compound & space group & theory & result \\
\hline
Mg$_2$Cd$_3$S$_3$Te$_2$ & #119 & r2SCAN & elastic constant C33 57.52 GPa; elastic constant C44 22.61 GPa; Poisson's ratio (Hill average) 0.355; longitudinal speed of sound in a polycrystal 4.065 km/s; transverse speed of sound in a polycrystal 1.927 km/s; elastic Debye temperature 212.3 K \\
Ga$_5$P$_2$AsSb$_2$ & #119 & PBEsol & elastic constant C33 103.2 GPa; elastic constant C44 47.76 GPa; Poisson's ratio (Hill average) 0.251; Vickers hardness (empirical estimate) 5.967 GPa; longitudinal speed of sound in a polycrystal 4.829 km/s; transverse speed of sound in a polycrystal 2.786 km/s \\